Computed values

LDA run on Cd1 Hg1 Mg4 S6 [P3m1] finished: hole mass (harmonic mean over directions) = 0.426 m_e
EV93 run on Al1 As3 Ga1 In1 [Cm] finished: hole mass (harmonic mean over directions) = 0.178 m_e
MS1 run on Ag1 In1 Se4 Si1 [I-4] finished: hole mass (harmonic mean over directions) = 1.095 m_e
rVV10 run on Lu1 O3 Sb1 [R3m] finished: hole mass (harmonic mean over directions) = 2.129 m_e
LDA run on Al1 Cl6 Cs2 Li1 [Fm-3m] (remark: doubtful) finished: hole mass (harmonic mean over directions) = 1.491 m_e
rMGGAC run on I1 Li1 O6 Sr2 [R-3] (remark: doubtful) finished: hole mass (harmonic mean over directions) = 2.019 m_e
PBEsol run on Ag1 I4 In1 [I-4] finished: hole mass (harmonic mean over directions) = 0.696 m_e, shear modulus (Hill average) = 4.65 GPa, Young's modulus (Hill average) = 11.54 GPa, elastic constant C11 = 10.45 GPa, elastic constant C12 = 3.77 GPa
r²SCAN run on Hf2 O7 Pb3 [I4/mmm] finished: hole mass (harmonic mean over directions) = 0.565 m_e
rVV10 run on Al2Se5 [C2/m] finished: hole mass (harmonic mean over directions) = 0.816 m_e, shear modulus (Hill average) = 13.75 GPa, Young's modulus (Hill average) = 34.45 GPa, Poisson's ratio (Hill average) = 0.253
PBEsol run on Ca2 Mg1 Te3 [P-3m1] finished: hole mass (harmonic mean over directions) = 0.325 m_e, shear modulus (Hill average) = 25.78 GPa, Young's modulus (Hill average) = 64.57 GPa, elastic constant C11 = 75.13 GPa, elastic constant C12 = 25.50 GPa
HSEsol run on Mg4 S1 Se1 Te2 [Cm] (remark: doubtful) finished: hole mass (harmonic mean over directions) = 0.441 m_e
rMGGAC run on Br1 I2 P1 Zn3 [Pm] finished: hole mass (harmonic mean over directions) = 0.497 m_e
revTPSS run on GaAl2NP2 [Cm] finished: hole mass (harmonic mean over directions) = 0.472 m_e
PBEsol+D3(BJ) run on Cs2 K1 Rb1 S2 [P-4m2] finished: hole mass (harmonic mean over directions) = 1.925 m_e
r2SCAN+D4 run on Au1 Br1 O2 Sr2 [R-3m] (remark: doubtful) finished: hole mass (harmonic mean over directions) = 6.381 m_e
r²SCAN run on Br6 In1 Pb1 Sc1 [P312] finished: hole mass (harmonic mean over directions) = 1.549 m_e
PBEsol run on Be1 S2 Zn1 [P-4m2] finished: hole mass (harmonic mean over directions) = 0.433 m_e, shear modulus (Hill average) = 46.60 GPa, Young's modulus (Hill average) = 118.8 GPa, elastic constant C11 = 157.2 GPa, elastic constant C12 = 36.13 GPa
SOGGA run on As2 Ca2 Cd2 P1 Sb1 Sr2 [Cm] finished: hole mass (harmonic mean over directions) = 0.221 m_e, energy of mixing from SrCaCdAsSb and SrCaCdAsP in the Cmc21 structure = 13.31 meV/atom
r²SCAN run on Cd5 Hg2 S6 Se1 [Imm2] finished: hole mass (harmonic mean over directions) = 0.329 m_e
HSE06 run on Al1 As4 B1 In2 [Amm2] (remark: doubtful: the gap is so narrow that the bands may be inverted) finished: hole mass (harmonic mean over directions) = 0.066 m_e
r2SCAN+D4 run on B1 Ga1 P2 [R3m] finished: hole mass (harmonic mean over directions) = 0.260 m_e
LAK run on Ga1 O3 Pb1 [P-31m] (remark: doubtful: the gap is so narrow that the bands may be inverted) finished: hole mass (harmonic mean over directions) = 0.430 m_e
PBEsol run on MgTiRhTl [F-43m] finished: hole mass (harmonic mean over directions) = 0.858 m_e, shear modulus (Hill average) = 20.31 GPa, Young's modulus (Hill average) = 57.86 GPa, elastic constant C11 = 133.6 GPa, elastic constant C12 = 124.9 GPa
r2SCAN+D4 run on ordered Mg0.2Zn0.8Te [I-4m2] finished: hole mass (harmonic mean over directions) = 0.279 m_e